Calculated properties

r2SCAN-D4//ωB97X-D3(BJ) run on gaseous Si(CF3)Cl3, name: trichloro(trifluoromethyl)silane (remark: not checked against measurements) finished: ionisation energy (vertical) = 11.27 eV, ionization energy (adiabatic) = 10.50 eV, vertical detachment energy (VDE) of the anion = 2.98 eV
PBE0-D3(BJ)//ωB97X-D3(BJ) run on gaseous C4H2, name: butadiyne finished: ionisation energy (vertical) = 9.99 eV, ionization energy (adiabatic) = 9.81 eV
B2GP-PLYP-D3(BJ)//ωB97X-D3(BJ) run on gaseous ZnH(NHtBu), name: (tert-butylamido)hydridozinc (remark: not checked against measurements) finished: ionisation energy (vertical) = 8.05 eV, ionization energy (adiabatic) = 7.85 eV
r2SCAN-D4//ωB97X-D3(BJ) run on gaseous SiPhF2, name: difluoro(phenyl)silicon (remark: not checked against measurements) finished: ionisation energy (vertical) = 8.29 eV, ionization energy (adiabatic) = 7.15 eV, EA_v = 1.08 eV, adiabatic EA = 1.65 eV, vertical detachment energy (VDE) of the anion = 2.34 eV
ωB97M-V//ωB97X-D3(BJ) run on gaseous CdMe2, name: dimethylcadmium (remark: may be wrong, to judge by measurements) finished: ionisation energy (vertical) = 9.12 eV
PBE0-D3(BJ)//ωB97X-D3(BJ) run on gaseous NbI4, name: niobium tetraiodide (remark: not checked against measurements) finished: ionisation energy (vertical) = 7.10 eV, ionization energy (adiabatic) = 7.14 eV, adiabatic EA = 2.96 eV
PBE0-D3(BJ)//ωB97X-D3(BJ) run on gaseous HfCp(OH), name: (cyclopentadienyl)(hydroxo)hafnium (remark: not checked against measurements) finished: ionisation energy (vertical) = 6.30 eV, ionization energy (adiabatic) = 5.94 eV, EA_v = 0.26 eV, adiabatic EA = 0.27 eV, vertical detachment energy (VDE) of the anion = 0.27 eV
PBE0-D3(BJ)//ωB97X-D3(BJ) run on gaseous Ni(CO)2(thf), name: dicarbonyl(tetrahydrofuran)nickel (remark: not checked against measurements; the double hybrid and the other functionals disagree) finished: ionisation energy (vertical) = 6.94 eV, ionization energy (adiabatic) = 6.34 eV, adiabatic electron affinity for forming the anion as weakly bound fragments = 0.25 eV, anion vertical detachment energy (anion consists of loosely bound fragments) = 1.08 eV
ωB97M-V//ωB97X-D3(BJ) run on gaseous Y(OMe)2, name: dimethoxoyttrium (remark: not checked against measurements) finished: ionisation energy (vertical) = 5.48 eV, ionization energy (adiabatic) = 5.41 eV, EA_v = 0.72 eV, adiabatic EA = 0.80 eV, vertical detachment energy (VDE) of the anion = 0.81 eV
PBE0-D3(BJ)//ωB97X-D3(BJ) run on gaseous SiCl2(PH3), name: dichloro(phosphine)silicon (remark: not checked against measurements) finished: ionisation energy (vertical) = 8.45 eV, ionization energy (adiabatic) = 7.70 eV, adiabatic electron affinity for forming the anion as weakly bound fragments = 1.04 eV, anion vertical detachment energy (anion consists of loosely bound fragments) = 1.70 eV
CCSD(T)//ωB97X-D3(BJ) run on gaseous PI, name: phosphorus monoiodide (remark: not checked against measurements) finished: ionisation energy (vertical) = 8.58 eV, ionization energy (adiabatic) = 8.58 eV, EA_v = 1.30 eV, adiabatic EA = 1.43 eV, vertical detachment energy (VDE) of the anion = 1.46 eV
PBE0-D3(BJ)//ωB97X-D3(BJ) run on gaseous WCl5(SMe2), name: pentachloro(dimethyl sulfide)tungsten (remark: not checked against measurements) finished: ionisation energy (vertical) = 8.06 eV, ionization energy (adiabatic) = 7.88 eV, EA_v = 2.88 eV, adiabatic EA = 3.13 eV, vertical detachment energy (VDE) of the anion = 3.36 eV
PBE0-D3(BJ)//ωB97X-D3(BJ) run on gaseous SeF3, name: selenium trifluoride (remark: not checked against measurements) finished: ionisation energy (vertical) = 11.24 eV, ionization energy (adiabatic) = 8.86 eV, EA_v = 2.49 eV, vertical detachment energy (VDE) of the anion = 3.38 eV
B2GP-PLYP-D3(BJ)//ωB97X-D3(BJ) run on gaseous NH2F, name: fluoroamine finished: ionisation energy (vertical) = 11.49 eV
r2SCAN-D4//ωB97X-D3(BJ) run on gaseous HfCl3(OH), name: trichloro(hydroxo)hafnium (remark: not checked against measurements) finished: ionisation energy (vertical) = 10.92 eV, ionization energy (adiabatic) = 10.85 eV, adiabatic EA = 0.66 eV, vertical detachment energy (VDE) of the anion = 2.17 eV
PBE0-D3(BJ)//ωB97X-D3(BJ) run on gaseous ZnF2, name: zinc difluoride finished: ionisation energy (vertical) = 13.22 eV
CCSD(T)//ωB97X-D3(BJ) run on gaseous TiCl(NMe2), name: chloro(dimethylamido)titanium (remark: not checked against measurements) finished: ionisation energy (vertical) = 6.83 eV, ionization energy (adiabatic) = 6.66 eV
PBE0-D3(BJ)//ωB97X-D3(BJ) run on gaseous GeF2Cl, name: chlorodifluorogermyl radical (remark: not checked against measurements) finished: ionisation energy (vertical) = 10.71 eV, ionization energy (adiabatic) = 9.45 eV, EA_v = 2.85 eV, adiabatic EA = 3.70 eV, vertical detachment energy (VDE) of the anion = 4.34 eV
PBE0-D3(BJ)//ωB97X-D3(BJ) run on gaseous PbO2, name: lead dioxide (remark: not checked against measurements) finished: ionisation energy (vertical) = 10.48 eV, adiabatic IP (cation undergoes rearrangement) = 7.10 eV, EA_v = 1.03 eV, adiabatic EA = 2.29 eV, vertical detachment energy (VDE) of the anion = 2.80 eV
r2SCAN-D4//ωB97X-D3(BJ) run on gaseous hfac, name: the neutral radical of the hexafluoroacetylacetonato ligand (remark: not checked against measurements) finished: ionisation energy (vertical) = 10.37 eV, EA_v = 3.69 eV, vertical detachment energy (VDE) of the anion = 4.31 eV
r2SCAN-D4//ωB97X-D3(BJ) run on gaseous NI, name: nitrogen monoiodide (remark: not checked against measurements) finished: ionisation energy (vertical) = 9.91 eV, ionization energy (adiabatic) = 9.89 eV, EA_v = 0.91 eV, adiabatic electron affinity for forming the anion as weakly bound fragments = 1.36 eV, anion vertical detachment energy (anion consists of loosely bound fragments) = 3.00 eV
B2GP-PLYP-D3(BJ)//ωB97X-D3(BJ) run on gaseous Ta(NEtMe)3, name: tris(ethylmethylamido)tantalum (remark: not checked against measurements) finished: ionisation energy (vertical) = 4.92 eV, ionization energy (adiabatic) = 4.69 eV
ωB97M-V//ωB97X-D3(BJ) run on gaseous Zr(O)H2, name: dihydridooxozirconium (remark: not checked against measurements) finished: ionisation energy (vertical) = 10.32 eV, adiabatic IP (cation undergoes rearrangement) = 7.35 eV, EA_v = 1.18 eV, adiabatic EA = 1.31 eV, vertical detachment energy (VDE) of the anion = 1.39 eV
PBE0-D3(BJ)//ωB97X-D3(BJ) run on gaseous MgH(OMe), name: hydrido(methoxo)magnesium (remark: not checked against measurements) finished: ionisation energy (vertical) = 9.43 eV, ionization energy (adiabatic) = 8.98 eV, adiabatic EA = 0.33 eV, vertical detachment energy (VDE) of the anion = 0.87 eV
ωB97M-V//ωB97X-D3(BJ) run on gaseous Si(GeH3)Cl3, name: trichloro(germyl)silane finished: ionisation energy (vertical) = 10.48 eV
PBE0-D3(BJ)//ωB97X-D3(BJ) run on gaseous WCl5(NHMe2), name: pentachloro(dimethylamine)tungsten (remark: not checked against measurements) finished: ionisation energy (vertical) = 8.07 eV, ionization energy (adiabatic) = 7.92 eV, EA_v = 2.82 eV, adiabatic EA = 3.08 eV, vertical detachment energy (VDE) of the anion = 3.28 eV
B2GP-PLYP-D3(BJ)//ωB97X-D3(BJ) run on gaseous LuF, name: lutetium monofluoride (remark: not checked against measurements) finished: ionisation energy (vertical) = 7.10 eV, ionization energy (adiabatic) = 7.08 eV
ωB97M-V//ωB97X-D3(BJ) run on gaseous Zr(SiCl3)Cl3, name: trichloro(trichlorosilyl)zirconium (remark: not checked against measurements) finished: ionisation energy (vertical) = 9.79 eV, adiabatic IP (cation undergoes rearrangement) = 8.81 eV, EA_v = 1.94 eV, adiabatic EA = 2.48 eV, vertical detachment energy (VDE) of the anion = 2.88 eV
PBE0-D3(BJ)//ωB97X-D3(BJ) run on gaseous RuCl2, name: ruthenium dichloride (remark: not checked against measurements) finished: ionisation energy (vertical) = 9.93 eV, ionization energy (adiabatic) = 9.65 eV, EA_v = 2.42 eV, adiabatic EA = 2.48 eV, vertical detachment energy (VDE) of the anion = 2.56 eV
r2SCAN-D4//ωB97X-D3(BJ) run on gaseous TiCpF3, name: (cyclopentadienyl)trifluorotitanium (remark: not checked against measurements) finished: ionisation energy (vertical) = 9.74 eV, ionization energy (adiabatic) = 9.21 eV, EA_v = 0.31 eV, adiabatic EA = 0.86 eV, vertical detachment energy (VDE) of the anion = 1.39 eV
CCSD(T)//ωB97X-D3(BJ) run on gaseous ZnCl(NH2), name: amidochlorozinc (remark: not checked against measurements) finished: ionisation energy (vertical) = 9.83 eV, ionization energy (adiabatic) = 9.42 eV, adiabatic EA = 0.36 eV, vertical detachment energy (VDE) of the anion = 1.61 eV
ωB97M-V//ωB97X-D3(BJ) run on gaseous PCl5, name: phosphorus pentachloride finished: ionisation energy (vertical) = 10.93 eV